{"formula": "PtNi3Si4", "sg": "Pmc21", "xc": "DFT-PBE", "cell length a [Å]": 3.414, "b-axis lattice constant [Å]": 11.53, "c [Å]": 5.304}
{"formula": "Sr2CoMnO5", "sg": "P4/mmm", "xc": "DFT-r2SCAN", "remark": "doubtful", "DOS within ~0.4 eV of E_F [states/eV per atom]": 0.215, "spin polarization near the Fermi level [%]": -27.82}
{"formula": "Mg4AsBr4Cl", "sg": "P-6", "xc": "DFT-PBEsol", "static dielectric constant κ": 10.9}
{"formula": "(111)-oriented vacancy-ordered double perovskite Cs2SnCl6 surface", "case": "t_film = 18.6 Å", "xc": "DFT (LDA)", "CBM depth below vacuum [eV]": 4.71}
{"formula": "Co4Pd3", "case": "(100) slab, ≈10-Å-thick layer, film plane {211} in the underlying cubic frame", "xc": "DFT (LDA)", "magnetization M [μB per atom]": 1.15}
{"formula": "(010)-oriented CdZn2SSe2 surface", "sg": "Cm", "case": "t_film = 6.1 Å", "xc": "DFT-PBE", "IP [eV]": 5.75}
{"formula": "ordered W0.5Mo0.5Se2", "sg": "Cm", "case": "two-dimensional structure, 2 layers thick", "xc": "rev-vdW-DF2", "remark": "doubtful", "CBM depth below vacuum [eV]": 4.11}
{"formula": "ZrVWC2", "sg": "R3m", "xc": "SevenNet-l3i5 (machine-learned potential)", "min. optical phonon freq. at Γ (imag. as negative) [1/cm]": 105.9}
{"formula": "Ag3Sb", "sg": "Pmm2", "case": "Mg substituting for Ag (site 3 of 3), 1 in 24", "xc": "PET-OMAD-S (machine-learned potential)", "substitution energy [eV]": -0.67}
{"formula": "Ga2Al3P3As2", "sg": "Cm", "case": "neutral As-on-Ga antisite (next to 2 As and 2 P), 30-atom cell, from the pure elements", "xc": "PBE+D3", "remark": "doubtful: it includes the strain energy of another functional's geometry", "energy of formation [eV]": 2.13}
{"formula": "ordered SnS1.25Te0.5Se0.25", "sg": "Cm", "xc": "PET-OMat-S (machine-learned potential)", "isotropic aggregate V_S [km s⁻¹]": 1.955, "Θ_D (elastic) [K]": 214.8}
{"formula": "Y4O4Br3Cl", "sg": "I4mm", "xc": "SevenNet-0 (machine-learned potential)", "isotropic shear modulus μ (Hill approximation) [GPa]": 14.04, "Young's modulus (Voigt–Reuss–Hill average) [GPa]": 34.51, "ω_max(Γ) of the simulation cell [1/cm]": 583.1, "ν_VRH": 0.229}
{"formula": "ordered FeGe0.5Si0.5", "sg": "P-6m2", "xc": "PET-OMat-S (machine-learned potential)", "formation enthalpy [eV atom⁻¹]": -0.24}
{"formula": "Sr2HfTiO6", "sg": "P4/mmm", "xc": "DFT-PBEsol", "formation enthalpy [eV atom⁻¹]": -3.29}
{"formula": "Ag", "case": "Pd on a lattice site, dopant: Pd, 6.25%", "xc": "DFT-PBE", "DOS within ~0.4 eV of E_F [states/eV per atom]": 0.288}
{"formula": "ordered MoS1.5Se0.5", "sg": "Pmn21", "case": "two-dimensional structure, 1L", "xc": "PBE+D3(BJ)", "remark": "doubtful", "CBM depth below vacuum [eV]": 4.22}
{"formula": "r-BN", "sg": "R3m", "case": "two-dimensional structure, 2 layers thick", "xc": "r²SCAN+rVV10", "remark": "doubtful", "CBM depth below vacuum [eV]": 0.93, "experimental value": "BN (cubic, F-43m): electron affinity -0.3 eV"}
{"formula": "InGa5P3As3", "sg": "Pm", "xc": "MS2", "remark": "doubtful: it includes the strain energy of another functional's geometry", "formation enthalpy [eV atom⁻¹]": -0.34}
{"formula": "ScNbB2", "sg": "Pmn21", "case": "neutral vacancy on the Sc sublattice, 32-atom cell, chemical potentials of the pure elements", "xc": "DFT-PBE", "energy of formation [eV]": 3.82}
{"formula": "Zn3Ti2Ge3", "sg": "C2/m", "xc": "DFT-PBE", "remark": "doubtful: it includes the strain energy of another functional's geometry", "formation enthalpy [eV atom⁻¹]": -0.21}
{"formula": "(010)-oriented ordered NbAs0.5P0.5 surface", "sg": "Imm2", "case": "t_film = 6.9 Å", "xc": "rev-vdW-DF2", "DOS within ~0.2 eV of E_F [states/eV per atom]": 0.653}
{"formula": "ordered Ba0.5Sr0.5HfO3", "sg": "Cmmm", "xc": "DFT-PBE", "average electron effective mass [m0]": 0.50}
{"formula": "(100)-oriented Li2CN2 surface", "sg": "I4/mmm", "case": "t_film = 5.6 Å", "xc": "DFT-PBE", "CBM depth below vacuum [eV]": 1.52}
{"formula": "Ga4Al2P3As3", "sg": "P3m1", "case": "neutral Al on the P site (site 3 of 3), 36-atom cell, chemical potentials of the pure elements", "xc": "DFT-r2SCAN", "energy of formation [eV]": 3.45}
{"formula": "(100)-oriented Ga3PAsSb surface", "sg": "Imm2", "case": "t_film = 8.2 Å", "xc": "MACE-MPA-0 (machine-learned potential)", "surface energy γ [J m⁻²]": 0.50}
{"formula": "Sc2AsPO8", "sg": "I-4m2", "xc": "SevenNet-l3i5+D3(BJ) (machine-learned potential)", "formation enthalpy [eV atom⁻¹]": -2.63}
{"formula": "Sn4S3O", "case": "two-dimensional structure", "xc": "DFT-HSE06", "remark": "doubtful: it includes the strain energy of another functional's geometry", "mixing energy relative to isostructural SnO and SnS sheets [meV/atom]": 47.17}
{"formula": "(001)-oriented orthorhombic BaCl2 surface", "sg": "Pnma", "case": "t_film = 4.7 Å", "xc": "DFT-PBEsol", "⟨d_NN⟩ [Å]": 3.011, "vertical distance between the film's topmost and bottommost nuclei [Å]": 3.123, "minimum interatomic distance [Å]": 3.003}
{"formula": "β-InSe", "case": "two-dimensional structure, 1L", "xc": "PBEsol+D3", "energy of cleavage [J m⁻²]": 0.40}
{"formula": "B2 YAu", "sg": "Pm-3m", "case": "(110) surface, 10.2 Å film", "xc": "revPBE", "remark": "doubtful: it includes the strain energy of another functional's geometry", "surface energy γ [J m⁻²]": 0.94}
{"formula": "(11-20)-oriented ordered In0.2Ga0.8Sb surface", "sg": "R3m", "case": "t_film = 4.4 Å", "xc": "DFT-PBEsol", "IP [eV]": 4.83}
{"formula": "perovskite-type RbNbO3", "sg": "Amm2", "case": "neutral Nb vacancy, 30-atom cell", "xc": "PBE0@PBE", "remark": "doubtful", "calculated maximum gap around the Fermi energy [eV]": 3.754}